Q: What does r²SCAN give for V2AlC MAX phase (P63/mmc) (+2.25% biaxial strain in the (10-10) plane, other dimensions held)?
A: The mean distance to the closest neighbouring atom is 2.210 angstrom, the d_min(V–first shell) is 2.018 angstrom and the d_max from V to its first coordination shell is 2.035 angstrom.

Q: What does r²SCAN give for SrCu₂O₃ (Cmmm, #65) (+2.4% shear strain between [001] and [010])?
A: The mean distance to the closest neighbouring atom is 2.016 angstrom, the d_min(O–first shell) is 1.895 angstrom and the d_max from O to its first coordination shell is 1.967 angstrom.